a model fitted to full electron-phonon transport (PBEsol, on bands fitted to HSE06's, with spin-orbit coupling) run on Cu2Al2Te3S (C2) finished: maximum p-type power factor = 13 μW/(cm K²)
a model fitted to full electron-phonon transport (PBEsol, on bands fitted to HSE06's, with spin-orbit coupling) run on AgZn2InTe4 (I-42m) finished: maximum p-type power factor = 14 μW/(cm K²)